Interstitial F in GaAlF6 (R-3) was studied in r2SCAN with HSE06 band edges, where its zero phonon line (electron capture at charge 0) equals 4.70 eV, its relaxation energy (electron capture at charge 0) equals 3.09 eV, its emission peak if radiative (electron capture at charge 0) equals 1.61 eV and its emission width at 300 K (electron capture at charge 0) equals 1.05 eV.

Within hybrid DFT (HSE06), Al_i in cubic ordered In0.25Al0.75As (P-43m, No. 215) (remark: further charges may be stable) is found to have a zero phonon line (electron capture at charge +2) of 1.14 eV, a relaxation energy (electron capture at charge +2) of 0.41 eV, an emission peak if radiative (electron capture at charge +2) of 0.73 eV and an emission width at 300 K (electron capture at charge +2) of 0.34 eV.

Within r2SCAN with HSE06 band edges, S on O's site in Li2O (Pnma) (remark: further charges may be stable) is found to have a zero phonon line (electron capture at charge +1) of 6.37 eV, a relaxation energy (electron capture at charge +1) of 1.30 eV, a mean phonon energy (electron capture at charge +1) of 67 meV, a lower bound on the Huang Rhys factor (electron capture at charge +1) of 19.4, a classical barrier to nonradiative capture (electron capture at charge +1) of 4.93 eV and an emission peak if radiative (electron capture at charge +1) of 5.07 eV.

Within hybrid DFT (HSE06), N_Se in cristobalite-like GeSe2 (I-42d, No. 122) (remark: further charges may be stable) is found to have a zero phonon line (electron capture at charge 0) of 1.84 eV, a relaxation energy (electron capture at charge 0) of 0.54 eV, a mean phonon energy (electron capture at charge 0) of 36 meV, a lower bound on the Huang Rhys factor (electron capture at charge 0) of 15.0, a classical barrier to nonradiative capture (electron capture at charge 0) of 0.78 eV and an emission peak if radiative (electron capture at charge 0) of 1.30 eV.